compound & functional & remark & segregation energy referenced to the solute's lowest-energy site in bulk Mo (negative values favor segregation) [eV] \\
\hline
H diffusion along the Σ13 (510)[001] symmetric tilt grain boundary in bcc Mo & RPBE & the same calculation in r2SCAN missed its lab check & -0.94 \\